Relaxed structures from a DFT study of interstitial Na at the Cd core of the Frank partial of interstitial type in CdTe (F-43m)

They can include metastable forms and reference structures, such as a clean host or a free molecule. Learned potentials proposed many of the starting structures, and made any amorphous part.

The host after the guest has left (312 Cd and 312 Te atoms), relaxed in r2SCAN:
624
Lattice="24.1519 -24.6526 0.0031 23.9229 24.6526 -0.1369 0 0 18.5481" pbc="T T T"
Cd 36.149 -7.958 -0.05
Te 36.066 -5.092 -0.063
Cd 38.864 -4.772 -0.085
Te 33.648 3.554 -0.103
Cd 28.096 4.235 -0.062
Cd 35.647 5.503 -0.073
Te 19.894 7.145 -0.055
Te 28.067 7.099 -0.079
Cd 22.622 8.015 -0.07
Cd 30.726 8.144 -0.096
Cd 38.618 9.376 -0.124
Te 22.701 10.869 -0.084
Te 30.779 11.017 -0.108
Cd 25.396 11.795 -0.097
Cd 17.434 12.199 -0.067
Cd 33.297 12.374 -0.122
Te 25.442 14.64 -0.111
Te 17.405 15.03 -0.09
Cd 28.1 15.64 -0.117
Te 28.1 18.478 -0.127
Cd 25.489 -22.219 -0.001
Cd 27.946 -18.427 -0.022
Te 27.945 -15.611 -0.02
Cd 30.637 -14.761 -0.018
Te 14.718 -12.458 0.02
Te 30.647 -11.947 -0.025
Te 22.657 -11.817 -0.021
Cd 33.417 -11.347 -0.029
Cd 17.296 -11.222 -0.002
Cd 25.327 -10.837 -0.028
Te 9.521 -9.443 0.01
Te 33.372 -8.5 -0.039
Te 17.386 -8.384 0
Cd 12.075 -8.141 0.029
Te 25.366 -8.001 -0.03
Cd 19.968 -7.147 -0.016
Cd 28.073 -7.091 -0.036
Cd 6.789 -5.097 0.021
Te 19.991 -4.29 -0.015
Te 28.143 -4.251 -0.039
Cd 22.671 -3.297 -0.023
Cd 30.853 -3.266 -0.043
Te 6.735 -2.277 0.008
Cd 4.073 -1.388 -0.002
Te 31.112 -0.467 -0.041
Te 22.635 -0.441 -0.028
Cd 17.086 0.322 -0.026
Cd 25.359 0.461 -0.017
Te 17.048 3.335 0.026
Te 25.357 3.32 -0.048
Cd 19.78 4.259 -0.03
Te 11.878 8.558 0.031
Cd 14.718 8.775 -0.024
Te 14.659 11.642 -0.043
Te 12.246 -5.316 0.056
Cd 36.601 -0.273 0.114
Cd 11.847 5.801 0.303
Te 8.102 1.561 2.015
Te 43.122 -2.34 2.14
Cd 40.502 -1.384 2.102
Cd 13.698 -1.02 2.104
Cd 29.567 0.377 2.131
Cd 45.486 2.394 2.126
Te 37.366 4.648 2.143
Te 40.25 -5.787 2.188
Cd 43.006 -5.153 2.189
Te 16.029 -4.666 2.247
Te 32.128 -4.524 2.249
Cd 8.085 -1.237 2.235
Te 40.437 1.415 2.151
Cd 5.403 2.402 2.191
Te 29.505 3.287 2.244
Te 12.886 4.114 2.244
Cd 32.178 4.333 2.232
Cd 39.998 5.774 2.189
Te 32.114 7.247 2.231
Cd 26.695 8.021 2.242
Cd 34.525 8.784 2.232
Te 26.753 10.875 2.225
Te 34.685 11.618 2.216
Cd 21.396 11.871 2.235
Cd 29.412 11.911 2.217
Te 21.43 14.711 2.214
Te 29.477 14.765 2.202
Cd 24.122 15.607 2.205
Cd 16.096 16.043 2.223
Cd 32.061 15.979 2.207
Te 24.121 18.442 2.183
Cd 26.774 19.423 2.187
Cd 24.128 23.233 2.161
Te 24.202 -23.249 2.273
Te 21.4 -19.442 2.305
Cd 24.027 -18.419 2.301
Te 16.05 -16.059 2.339
Te 31.945 -15.744 2.291
Te 23.974 -15.595 2.299
Cd 18.646 -14.887 2.318
Cd 26.633 -14.632 2.292
Te 34.706 -12.348 2.317
Te 18.685 -12.056 2.313
Te 26.644 -11.806 2.295
Cd 13.307 -11.718 2.349
Cd 21.298 -10.913 2.302
Cd 29.347 -10.94 2.292
Te 37.445 -9.049 2.274
Te 21.342 -8.068 2.298
Te 29.367 -8.111 2.287
Cd 15.968 -7.522 2.29
Cd 32.115 -7.375 2.272
Cd 24.016 -7.066 2.292
Te 8.246 -5.844 2.319
Te 24.065 -4.219 2.287
Cd 34.931 -3.988 2.343
Cd 18.588 -3.386 2.305
Cd 26.779 -3.298 2.271
Te 2.845 -2.393 2.324
Te 18.531 -0.5 2.303
Te 26.801 -0.446 2.278
Cd 21.237 0.481 2.289
Te 21.2 3.344 2.288
Cd 23.947 4.228 2.268
Cd 15.676 4.594 2.268
Te 5.071 5.213 2.279
Cd 7.718 6.103 2.284
Te 23.989 7.084 2.252
Te 15.867 7.512 2.281
Cd 18.62 8.227 2.264
Te 18.666 11.087 2.252
Cd 13.361 12.742 2.272
Te 13.446 -8.882 2.372
Cd 10.825 -4.589 2.374
Te 34.927 -1.107 2.388
Cd 10.56 9.483 2.381
Te 10.899 -1.751 2.465
Cd 37.663 1.813 2.512
Cd 36.909 -0.435 4.266
Cd 25.515 -22.235 4.542
Cd 38.937 -4.881 4.529
Te 39.168 -2.084 4.485
Cd 44.393 -1.415 4.472
Te 4.015 1.449 4.481
Te 44.322 1.392 4.479
Cd 8.993 2.369 4.544
Te 33.593 3.335 4.537
Cd 28.098 4.222 4.549
Te 41.403 5.047 4.505
Cd 35.863 5.142 4.532
Cd 11.805 5.477 4.452
Te 35.971 7.982 4.508
Cd 38.511 9.313 4.503
Te 30.779 11.013 4.542
Cd 25.396 11.805 4.542
Te 25.448 14.651 4.523
Te 17.384 15.012 4.547
Cd 20.131 15.704 4.531
Cd 28.108 15.652 4.52
Te 20.142 18.527 4.509
Te 28.125 18.493 4.496
Cd 22.827 19.415 4.505
Te 22.871 22.246 4.48
Te 25.317 -19.41 4.609
Cd 20.087 -18.521 4.628
Cd 27.955 -18.436 4.6
Te 20.03 -15.711 4.637
Te 27.94 -15.616 4.605
Cd 30.626 -14.759 4.591
Cd 22.66 -14.647 4.624
Te 14.721 -12.508 4.648
Te 30.646 -11.942 4.61
Te 22.658 -11.816 4.624
Cd 33.407 -11.306 4.634
Cd 17.28 -11.218 4.62
Cd 25.329 -10.837 4.618
Te 33.376 -8.467 4.604
Te 17.368 -8.373 4.605
Te 25.37 -7.999 4.615
Cd 36.165 -7.988 4.62
Cd 19.962 -7.164 4.615
Cd 28.076 -7.091 4.609
Cd 6.815 -5.063 4.614
Te 20.005 -4.303 4.602
Te 28.143 -4.245 4.602
Cd 14.715 -3.923 4.641
Cd 30.902 -3.44 4.584
Cd 22.681 -3.294 4.598
Te 6.849 -2.232 4.576
Cd 4.164 -1.369 4.608
Te 30.868 -0.548 4.582
Te 22.671 -0.438 4.592
Cd 17.131 0.418 4.629
Cd 33.552 0.357 4.618
Cd 25.402 0.467 4.592
Cd 41.667 2.241 4.551
Te 25.362 3.322 4.586
Te 17 3.373 4.587
Cd 19.76 4.26 4.595
Te 8.996 5.173 4.608
Te 19.89 7.145 4.584
Te 28.075 7.089 4.558
Cd 22.618 8.016 4.571
Cd 30.734 8.141 4.559
Te 11.863 8.32 4.633
Cd 14.671 8.742 4.582
Te 22.704 10.871 4.552
Te 14.622 11.606 4.591
Cd 17.398 12.176 4.565
Cd 33.304 12.362 4.559
Te 9.52 -9.453 4.675
Cd 12.05 -8.101 4.697
Te 36.13 -5.117 4.668
Te 14.608 -1.066 4.693
Te 12.159 -5.267 4.765
Te 11.735 1.768 4.948
Cd 11.575 -1.091 5.094
Cd 37.791 1.938 5.479
Cd 43.002 -5.163 6.838
Te 43.154 -2.352 6.811
Cd 40.542 -1.401 6.85
Te 7.689 1.407 6.805
Te 40.269 1.379 6.817
Cd 45.598 2.392 6.78
Te 37.389 4.41 6.789
Cd 39.91 5.754 6.782
Te 21.43 14.702 6.847
Te 29.463 14.761 6.845
Cd 24.12 15.607 6.839
Te 24.138 18.442 6.818
Cd 26.792 19.429 6.81
Cd 24.17 23.246 6.773
Te 24.311 -23.234 6.896
Te 21.414 -19.447 6.939
Te 29.219 -19.397 6.932
Cd 24.034 -18.415 6.926
Te 31.926 -15.71 6.92
Te 23.995 -15.59 6.937
Cd 18.606 -14.896 6.942
Cd 26.657 -14.625 6.93
Te 34.712 -12.398 6.925
Te 18.662 -12.06 6.941
Te 26.669 -11.794 6.932
Cd 21.279 -10.919 6.939
Cd 29.37 -10.909 6.929
Te 37.456 -9.074 6.929
Te 21.329 -8.072 6.936
Te 29.419 -8.07 6.924
Cd 32.173 -7.306 6.926
Cd 24.002 -7.067 6.927
Te 40.252 -5.802 6.872
Te 16.118 -4.745 6.938
Te 32.238 -4.433 6.918
Te 24.051 -4.218 6.924
Cd 35.019 -3.697 6.94
Cd 18.636 -3.375 6.921
Cd 26.765 -3.307 6.915
Te 2.888 -2.385 6.913
Te 35.182 -0.724 6.89
Te 18.578 -0.496 6.921
Te 26.793 -0.452 6.923
Cd 29.533 0.426 6.926
Cd 21.272 0.485 6.907
Cd 5.079 2.447 6.882
Te 21.192 3.348 6.913
Te 29.48 3.297 6.891
Cd 23.937 4.231 6.898
Cd 32.174 4.273 6.858
Cd 7.729 6.152 6.915
Te 23.99 7.085 6.889
Te 32.131 7.184 6.859
Te 15.838 7.496 6.915
Cd 26.697 8.017 6.873
Cd 18.61 8.22 6.9
Cd 34.585 8.677 6.869
Cd 10.559 9.413 6.922
Te 26.747 10.871 6.862
Te 18.656 11.077 6.881
Te 34.714 11.524 6.853
Cd 21.39 11.863 6.867
Cd 29.405 11.907 6.861
Cd 13.361 12.721 6.919
Cd 16.107 16.033 6.877
Cd 32.039 15.988 6.852
Te 16.011 -16.077 6.951
Cd 13.317 -11.769 6.975
Te 13.464 -8.933 6.986
Cd 15.998 -7.596 6.954
Te 8.178 -5.836 6.968
Cd 8.092 -1.404 6.964
Cd 15.937 4.546 6.978
Cd 10.711 -4.515 7.098
Te 13.006 4.727 7.108
Te 10.767 -1.744 7.609
Te 12.034 2.146 7.655
Te 14.564 -0.907 8.826
Cd 9.233 2.528 8.81
Te 38.988 -2.004 9.088
Cd 44.456 -1.4 9.116
Te 44.276 1.407 9.057
Cd 41.623 2.355 9.098
Te 41.376 5.132 9.111
Te 36.023 7.822 9.136
Cd 38.51 9.262 9.149
Te 20.168 18.527 9.146
Te 28.086 18.484 9.147
Cd 22.844 19.43 9.135
Te 22.926 22.259 9.105
Cd 22.653 -14.648 9.25
Te 30.651 -11.942 9.248
Cd 33.423 -11.344 9.244
Cd 25.327 -10.838 9.246
Te 33.381 -8.493 9.235
Te 25.368 -7.999 9.242
Cd 36.155 -7.938 9.227
Cd 28.076 -7.095 9.237
Te 36.109 -5.062 9.236
Cd 38.938 -4.803 9.199
Te 28.141 -4.245 9.233
Cd 14.691 -3.751 9.166
Cd 30.888 -3.423 9.235
Cd 22.672 -3.3 9.246
Te 30.972 -0.534 9.231
Te 22.651 -0.442 9.238
Cd 17.083 0.316 9.248
Cd 25.377 0.46 9.237
Te 3.951 1.434 9.24
Te 25.344 3.317 9.22
Te 33.568 3.314 9.203
Cd 28.072 4.23 9.209
Cd 19.778 4.258 9.244
Cd 35.935 4.927 9.199
Te 9.074 5.267 9.224
Te 19.888 7.144 9.22
Te 28.072 7.091 9.193
Cd 22.613 8.016 9.205
Cd 30.747 8.106 9.179
Cd 14.718 8.767 9.25
Te 22.69 10.87 9.192
Te 30.786 10.985 9.167
Te 14.661 11.633 9.23
Cd 25.384 11.796 9.177
Cd 17.438 12.185 9.209
Cd 33.318 12.327 9.169
Te 25.429 14.642 9.163
Te 17.414 15.014 9.189
Cd 28.084 15.647 9.156
Cd 20.158 15.709 9.172
Cd 25.474 -22.223 9.26
Te 25.298 -19.4 9.254
Cd 20.089 -18.509 9.25
Cd 27.936 -18.428 9.251
Te 20.019 -15.698 9.257
Te 27.946 -15.611 9.253
Cd 30.637 -14.757 9.255
Te 14.712 -12.545 9.294
Te 22.657 -11.818 9.252
Cd 17.272 -11.258 9.271
Te 9.528 -9.485 9.29
Te 17.384 -8.411 9.273
Cd 12.074 -8.159 9.309
Cd 19.96 -7.158 9.256
Te 12.246 -5.332 9.332
Cd 6.773 -5.085 9.296
Te 19.993 -4.297 9.256
Te 6.723 -2.268 9.282
Cd 4.057 -1.385 9.275
Cd 37.062 0.229 9.308
Cd 33.721 0.378 9.302
Te 17.047 3.33 9.299
Te 11.877 8.558 9.305
Cd 11.845 5.802 9.577
Cd 40.564 -1.351 11.308
Te 8.094 1.563 11.288
Te 43.167 -2.35 11.421
Cd 13.693 -1.023 11.372
Cd 45.487 2.391 11.393
Cd 34.619 8.632 11.449
Te 24.205 -23.249 11.547
Te 37.453 -9.059 11.534
Te 40.276 -5.812 11.487
Cd 43.024 -5.157 11.469
Te 16.031 -4.68 11.518
Cd 8.079 -1.234 11.508
Te 26.796 -0.457 11.544
Cd 29.54 0.424 11.542
Te 40.524 1.432 11.479
Cd 37.662 1.736 11.505
Cd 5.392 2.399 11.462
Te 29.467 3.294 11.531
Te 12.885 4.114 11.516
Cd 23.943 4.226 11.546
Cd 32.16 4.271 11.535
Cd 15.676 4.591 11.543
Te 5.067 5.211 11.549
Cd 39.997 5.766 11.482
Te 23.984 7.082 11.524
Te 32.136 7.179 11.494
Cd 26.69 8.014 11.511
Cd 18.618 8.225 11.542
Te 26.745 10.869 11.493
Te 18.663 11.084 11.534
Te 34.726 11.492 11.466
Cd 21.393 11.87 11.516
Cd 29.401 11.91 11.47
Cd 13.361 12.733 11.541
Te 21.427 14.709 11.502
Te 29.469 14.764 11.466
Cd 24.117 15.608 11.485
Cd 16.107 16.025 11.505
Cd 32.05 15.984 11.458
Te 24.117 18.442 11.467
Cd 26.768 19.426 11.467
Cd 24.127 23.233 11.464
Te 21.376 -19.446 11.581
Cd 24.005 -18.428 11.573
Te 16.033 -16.068 11.608
Te 31.942 -15.746 11.563
Te 23.969 -15.603 11.571
Cd 18.627 -14.894 11.585
Cd 26.628 -14.641 11.565
Te 34.705 -12.349 11.592
Te 18.677 -12.063 11.587
Cd 13.313 -11.761 11.611
Te 26.637 -11.815 11.568
Cd 29.34 -10.953 11.566
Cd 21.291 -10.918 11.573
Te 13.453 -8.92 11.64
Te 21.337 -8.072 11.571
Te 29.353 -8.124 11.564
Cd 15.968 -7.539 11.559
Cd 32.106 -7.418 11.559
Cd 24.01 -7.072 11.565
Te 8.239 -5.841 11.583
Cd 10.82 -4.588 11.641
Te 32.099 -4.562 11.562
Te 24.06 -4.224 11.558
Cd 34.88 -3.941 11.584
Cd 18.587 -3.392 11.575
Cd 26.773 -3.312 11.561
Te 2.845 -2.391 11.609
Te 18.533 -0.506 11.572
Cd 21.24 0.476 11.555
Te 21.198 3.339 11.56
Te 37.421 4.559 11.567
Cd 7.714 6.101 11.556
Te 15.865 7.508 11.556
Te 10.894 -1.75 11.734
Te 34.688 -1.036 11.698
Cd 10.557 9.481 11.655
Cd 36.837 -0.38 13.53
Te 39.121 -2.058 13.632
Cd 11.804 5.477 13.725
Cd 33.306 12.357 13.745
Cd 25.511 -22.237 13.821
Cd 38.929 -4.844 13.793
Cd 44.367 -1.426 13.787
Te 4.013 1.449 13.759
Te 44.381 1.384 13.775
Cd 8.991 2.368 13.816
Te 33.548 3.278 13.848
Te 41.396 5.053 13.813
Te 28.072 7.084 13.823
Te 35.984 7.911 13.819
Cd 22.619 8.012 13.848
Cd 30.726 8.146 13.782
Cd 38.512 9.284 13.784
Te 22.704 10.867 13.83
Te 30.776 11.016 13.786
Cd 25.396 11.803 13.814
Cd 17.398 12.178 13.847
Te 25.448 14.648 13.798
Te 17.383 15.014 13.84
Cd 20.128 15.714 13.818
Cd 28.107 15.651 13.788
Te 20.139 18.536 13.807
Te 28.126 18.492 13.77
Cd 22.827 19.415 13.791
Te 22.854 22.245 13.776
Te 25.312 -19.412 13.877
Cd 20.077 -18.52 13.915
Cd 27.951 -18.441 13.871
Te 20.025 -15.71 13.903
Te 27.936 -15.622 13.878
Cd 30.623 -14.767 13.864
Cd 22.656 -14.651 13.895
Te 14.72 -12.532 13.926
Te 30.641 -11.951 13.883
Te 22.65 -11.821 13.896
Cd 33.403 -11.317 13.912
Cd 17.275 -11.228 13.897
Cd 25.321 -10.847 13.891
Te 9.52 -9.457 13.913
Te 33.369 -8.481 13.892
Te 17.365 -8.382 13.88
Cd 12.051 -8.104 13.948
Te 25.354 -8.011 13.889
Cd 36.158 -7.995 13.862
Cd 19.958 -7.17 13.889
Cd 28.059 -7.109 13.891
Cd 6.814 -5.061 13.883
Te 36.121 -5.132 13.867
Te 20 -4.309 13.875
Te 28.11 -4.266 13.89
Cd 14.715 -3.925 13.906
Cd 30.864 -3.453 13.9
Cd 22.676 -3.3 13.874
Te 6.85 -2.231 13.852
Cd 4.165 -1.368 13.892
Te 30.746 -0.569 13.947
Te 22.663 -0.443 13.861
Cd 17.133 0.416 13.898
Cd 25.394 0.463 13.867
Cd 41.744 2.249 13.862
Te 25.355 3.318 13.863
Te 17 3.371 13.861
Cd 28.09 4.215 13.879
Cd 19.76 4.258 13.871
Cd 35.8 5.061 13.852
Te 8.995 5.172 13.88
Te 19.89 7.142 13.86
Te 11.863 8.32 13.906
Cd 14.671 8.741 13.857
Te 14.621 11.605 13.864
Te 12.159 -5.27 14.027
Te 14.608 -1.067 13.959
Cd 33.439 0.239 14.066
Te 11.734 1.77 14.217
Cd 11.576 -1.089 14.36
Cd 37.811 2.033 14.492
Cd 40.378 -1.334 16.036
Te 35.293 -0.897 15.996
Cd 34.51 8.783 16.05
Cd 42.971 -5.127 16.112
Cd 34.981 -3.759 16.131
Te 43.017 -2.31 16.089
Te 7.69 1.406 16.079
Te 40.207 1.447 16.055
Cd 45.619 2.393 16.084
Cd 32.164 4.348 16.126
Cd 39.911 5.712 16.113
Te 32.098 7.256 16.113
Cd 26.702 8.018 16.142
Te 26.753 10.872 16.131
Te 34.684 11.612 16.089
Cd 21.392 11.865 16.145
Cd 29.412 11.909 16.114
Te 21.433 14.705 16.127
Te 29.469 14.762 16.109
Cd 24.125 15.604 16.117
Cd 32.047 15.986 16.096
Te 24.144 18.439 16.099
Cd 26.799 19.424 16.089
Cd 24.168 23.243 16.059
Te 24.329 -23.237 16.187
Te 21.426 -19.448 16.214
Te 29.22 -19.397 16.203
Cd 24.044 -18.416 16.199
Te 16.018 -16.107 16.231
Te 31.925 -15.712 16.195
Te 23.993 -15.592 16.209
Cd 18.608 -14.906 16.212
Cd 26.655 -14.631 16.204
Te 34.712 -12.402 16.203
Te 18.659 -12.068 16.218
Te 26.661 -11.802 16.206
Cd 13.313 -11.743 16.229
Cd 21.275 -10.926 16.213
Cd 29.362 -10.922 16.203
Te 37.444 -9.073 16.187
Te 13.46 -8.911 16.25
Te 21.322 -8.078 16.211
Te 29.403 -8.089 16.2
Cd 15.998 -7.586 16.223
Cd 32.151 -7.305 16.207
Cd 23.993 -7.074 16.205
Te 8.185 -5.836 16.231
Te 40.218 -5.767 16.153
Te 16.116 -4.736 16.209
Te 32.196 -4.449 16.217
Te 24.035 -4.227 16.201
Cd 18.636 -3.372 16.194
Cd 26.747 -3.309 16.213
Te 2.886 -2.389 16.194
Cd 8.098 -1.404 16.237
Te 18.576 -0.494 16.193
Te 26.741 -0.457 16.21
Cd 21.271 0.484 16.18
Cd 5.081 2.447 16.157
Te 21.193 3.347 16.188
Te 29.493 3.282 16.184
Cd 23.94 4.225 16.183
Te 37.336 4.385 16.207
Cd 7.731 6.151 16.188
Te 23.995 7.081 16.162
Te 15.839 7.498 16.191
Cd 18.612 8.221 16.177
Cd 10.559 9.41 16.197
Te 18.658 11.079 16.161
Cd 13.36 12.724 16.189
Cd 16.088 16.063 16.153
Cd 15.937 4.548 16.252
Cd 10.716 -4.512 16.362
Cd 29.488 0.371 16.388
Te 13.005 4.727 16.381
Te 10.774 -1.742 16.878
Te 12.035 2.145 16.925
Te 14.564 -0.897 18.104
Cd 9.236 2.529 18.083
Te 44.264 1.403 18.345
Cd 41.612 2.33 18.318
Cd 14.692 -3.741 18.439
Te 38.921 -1.949 18.394
Cd 44.402 -1.409 18.362
Cd 36.544 2.451 18.364
Te 41.416 5.113 18.407
Te 35.982 8.218 18.409
Cd 20.15 15.724 18.441
Te 20.151 18.546 18.41
Cd 22.836 19.43 18.406
Te 22.881 22.262 18.372
Te 25.308 -19.398 18.529
Cd 20.122 -18.501 18.525
Te 20.024 -15.694 18.531
Cd 22.659 -14.646 18.523
Te 3.964 1.432 18.519
Te 9.076 5.267 18.498
